Computed values

Cu3Pd4Mn (P4/mmm) was studied in DFT-r2SCAN, where its atomic volume equals 13.6 Å3/atom.

Zn3RhY (P2_1/m) was studied in DFT-r2SCAN, where its ε′(633 nm) equals -4.6 and its Im(ε) at 633 nm equals 23.